Computed values

We ran DFT (r2SCAN) on CoPtSi2 (P21) and found that its average DOS within approximately ±0.2 eV of the Fermi level is 0.368 states/eV per atom.

We ran r2SCAN+D3(BJ) on an ultrathin sheet of orthorhombic AgS₂ (Fmmm, orthorhombic) (3-layer) and found that its average DOS within approximately ±0.2 eV of the Fermi level is 0.108 states/eV per atom.

When trigonal PtNi₂Cu₃ (P3m1, trigonal) is calculated with DFT (r2SCAN), the average DOS within approximately ±0.2 eV of the Fermi level is 0.725 states/eV per atom, the spin polarization ratio near the Fermi energy is -53.86 % and the largest local spin magnetic moment μ_spin is 0.854 Bohr magnetons.

When a (101̄1) slab of rhombohedral Zr₆Fe₇ (R3̄m, rhombohedral) (8.5 Å slab) is calculated with DFT (r2SCAN), the average DOS within approximately ±0.2 eV of the Fermi level is 0.958 states/eV per atom, the spin polarization ratio near the Fermi energy is -14.18 % and the largest local spin magnetic moment μ_spin is 2.659 Bohr magnetons.

We ran HISS on the (101) surface of Y3PdCu2 (P4/mmm) (9.8 Å film) and found that its average DOS within approximately ±0.2 eV of the Fermi level is 0.702 states/eV per atom.

When Mg4Au2Sn (R-3m) is calculated with DFT (r2SCAN), the average DOS within approximately ±0.2 eV of the Fermi level is 0.312 states/eV per atom.

When a (100) surface slab of Zr₂Sn (ca. 8 Å thick, outermost tin exchanged for lead) is calculated with DFT (r2SCAN), the average DOS within approximately ±0.2 eV of the Fermi level is 1.251 states/eV per atom.

We ran HSE03 on the (110) surface of TiRhCu (I4mm) (4.4 Å film) and found that its average DOS within approximately ±0.2 eV of the Fermi level is 0.714 states/eV per atom.

We ran GAM on cubic MgZrZn₂ (Fm3̄m, cubic) and found that its average DOS within approximately ±0.2 eV of the Fermi level is 0.344 states/eV per atom and its average v_F is 4.940 10⁵ m/s.

We ran hybrid DFT (HSE06) on hexagonal Ca₃Pd₂Ga₃Ge (P6̄2m, hexagonal) (remark: doubtful) and found that its average DOS within approximately ±0.2 eV of the Fermi level is 0.288 states/eV per atom.

We ran r2SCAN+SOC on the (100) surface of YRhBi2 (P4/nmm) (11.3 Å film) (remark: doubtful) and found that its average DOS within approximately ±0.2 eV of the Fermi level is 0.629 states/eV per atom.

We ran DFT (r2SCAN) on tetragonal MnFe₄Al₃ (P4/mmm, tetragonal) (remark: doubtful: it relaxed to a cell whose proportions differ from the given one's by over 8%) and found that its average DOS within approximately ±0.2 eV of the Fermi level is 0.683 states/eV per atom, its spin polarization ratio near the Fermi energy is -39.00 % and its largest local spin magnetic moment μ_spin is 3.128 Bohr magnetons.

We ran SOGGA on a (101) slab of tetragonal Ti₅ZnSb₂ (I4/mcm, tetragonal) (11.4 Å slab) and found that its average DOS within approximately ±0.2 eV of the Fermi level is 1.117 states/eV per atom.

When a (101) slab of tetragonal CaNi₂Cu₄ (I4/mmm, tetragonal) (11.3 Å slab) is calculated with r2SCAN+rVV10, the average DOS within approximately ±0.2 eV of the Fermi level is 0.504 states/eV per atom.

We ran DFT (r2SCAN) on a (110) slab of tetragonal Mg₅In₄Al (P4/mmm, tetragonal) (4.5 Å slab) (remark: doubtful) and found that its average DOS within approximately ±0.2 eV of the Fermi level is 0.470 states/eV per atom.

When the (100) surface of Cu8Al3 (C2/m) (8.0 Å film) is calculated with r2SCAN+D3(BJ) (remark: doubtful), the average DOS within approximately ±0.2 eV of the Fermi level is 0.337 states/eV per atom.

When the (110) surface of Ta2AuAl (P4/mmm) (4.0 Å film) is calculated with DFT (r2SCAN), the average DOS within approximately ±0.2 eV of the Fermi level is 0.650 states/eV per atom.

When a (101̄0) slab of hexagonal Ti₃Ni₃GeSi₂ (P6̄2m, hexagonal) (5.3 Å slab) is calculated with HSEsol, the average DOS within approximately ±0.2 eV of the Fermi level is 0.479 states/eV per atom.

We ran DFT-PBEsol on tetragonal La₂Sc₂Ge₂N (I4/mmm, tetragonal) and found that its average DOS within approximately ±0.2 eV of the Fermi level is 0.819 states/eV per atom, its G_Hill is 52.33 GPa, its VRH Young's modulus is 130.2 GPa, its C11 is 178.4 GPa, its C12 is 58.26 GPa and its C13 is 35.38 GPa.

We ran DFT (r2SCAN) on the (100) surface of YPt3P (I4mm) (7.9 Å film) and found that its average DOS within approximately ±0.2 eV of the Fermi level is 0.521 states/eV per atom.

When a (100) surface slab of Ti₂Pd₂Ag (slab thickness of about 15 Å, indexed in the ordered cell, Pd atoms nearest the surface replaced with Ni) is calculated with hybrid DFT (HSE06), the average DOS within approximately ±0.2 eV of the Fermi level is 0.444 states/eV per atom, the spin polarization ratio near the Fermi energy is 4.88 % and the largest local spin magnetic moment μ_spin is 1.107 Bohr magnetons.

We ran N12 on a (100) surface slab of Fe₂Co₃Ni₂ (slab thickness of about 8 Å, indexed in the ordered cell, Fe atoms nearest the surface replaced with Ru) and found that its average DOS within approximately ±0.2 eV of the Fermi level is 1.202 states/eV per atom, its spin polarization ratio near the Fermi energy is -35.14 % and its largest local spin magnetic moment μ_spin is 2.557 Bohr magnetons.

We ran DFT (r2SCAN) on monoclinic ScCoTiSi₂ (C2/m, monoclinic) and found that its average DOS within approximately ±0.2 eV of the Fermi level is 0.522 states/eV per atom.

When the (001) surface of Zr3Sn (Cmcm) (10.3 Å film) is calculated with DFT-PBEsol, the average DOS within approximately ±0.2 eV of the Fermi level is 1.254 states/eV per atom.

We ran BLYP on Au4Cu5Zn (C2/m) and found that its average DOS within approximately ±0.2 eV of the Fermi level is 0.269 states/eV per atom.

When a (101̄0) slab of hexagonal Y₃PdIn₂Al₃ (P6̄2m, hexagonal) (18.5 Å slab) is calculated with HISS, the average DOS within approximately ±0.2 eV of the Fermi level is 0.377 states/eV per atom.

When the (110) surface of Fe2CoPtNi2 (P4mm) (3.6 Å film) is calculated with DFT (r2SCAN), the average DOS within approximately ±0.2 eV of the Fermi level is 0.991 states/eV per atom, the spin polarization ratio near the Fermi energy is -58.84 % and the largest local spin magnetic moment μ_spin is 3.168 Bohr magnetons.

When the (100) surface of SrRh2SiAs (I4mm) (8.2 Å film) is calculated with DFT (r2SCAN), the average DOS within approximately ±0.2 eV of the Fermi level is 0.533 states/eV per atom.

When a (110) slab of monoclinic Hf₂Co₄Ga₃ (C2/m, monoclinic) (11.1 Å slab) is calculated with DFT-PBEsol, the average DOS within approximately ±0.2 eV of the Fermi level is 0.626 states/eV per atom, the spin polarization ratio near the Fermi energy is 3.04 % and the largest local spin magnetic moment μ_spin is 0.072 Bohr magnetons.

When a (010) slab of monoclinic NiCu₂Sn₄ (C2/m, monoclinic) (6.2 Å slab) is calculated with r2SCAN+rVV10, the average DOS within approximately ±0.2 eV of the Fermi level is 0.500 states/eV per atom.

We ran DFT (LDA) on a (010) slab of orthorhombic Y₆Rh₅Cu (Cmmm, orthorhombic) (21.5 Å slab) and found that its average DOS within approximately ±0.2 eV of the Fermi level is 0.562 states/eV per atom.

We ran hybrid DFT (HSE06) on orthorhombic LaCo₂AsN (Cmcm, orthorhombic) and found that its average DOS within approximately ±0.2 eV of the Fermi level is 0.295 states/eV per atom, its spin polarization ratio near the Fermi energy is -33.89 % and its largest local spin magnetic moment μ_spin is 1.970 Bohr magnetons.